Computed values

Compound; Space group; Method; cv at 298 K [kJ/(kg K)]
chrysoberyl (beryllium aluminium oxide); -; r2SCAN; 0.815
Ru₃Sb₂Ti₂; #160; r2SCAN; 0.252